compound  symmetry  system  theory  remark  result
orthorhombic Pt6MnMg5  Immm  neutral platinum vacancy (next to 6 Mg, 2 Mn and 4 Pt), simulation box of 24 atoms  DFT (PBEsol)  -  density of states N(E) averaged over approximately EF ± 0.4 eV 0.300 states/eV per atom; DOS spin polarization near EF -7.22 %; total magnetization of the cell 8.635 μ_B; maximum site-projected spin moment 3.885 μ_B
orthorhombic FeLuO3  Pnma  (100) face, 5.5-Å-thick slab  r2SCAN+rVV10  doubtful: it includes the strain energy of another functional's geometry  surface energy γ 1.56 J/m²